Calculated properties

Q: What does r2SCAN give for an O atom (bonded to 3 In; 3.10 Å from the defect) at an O vacancy holding one H (charge -1; as H on metal; the missing O was bonded to 1 In and 2 Ga; nearest metals Ga at 1.6 Å, In at 1.6 Å, Ga at 2.2 Å, In at 3.1 Å and Ga at 3.6 Å) in amorphous InGaZnO4 (cooled at 3 K/ps) (remark: such values missed their lab check; a learned potential made the glass; metals trap two of the electrons, and in HSE06 such forms are almost never as stable as charge +1)?
A: The nuclear quadrupole coupling constant C_Q of ¹⁷O is 4.80 MHz and the ηQ is 0.43.

Q: What does PBEsol + Boltzmann transport with a constant mean free path give for Zr2Cu (C2/m) (r2SCAN structure, axes b < c < a) (remark: not checked against measurements)?
A: The transverse orbital magnetoresistance ratio averaged over three axes for field times mean free path of 100 T nm is 2.0 %, the transverse orbital magnetoresistance ratio averaged over three axes for field times mean free path of 1000 T nm is 52 %, the orbital Δρ/ρ (B ∥ I, three-axis average, Bℓ = 100 T nm) is 1.2 % and the orbital Δρ/ρ (B ∥ I, three-axis average, Bℓ = 1000 T nm) is 29 %.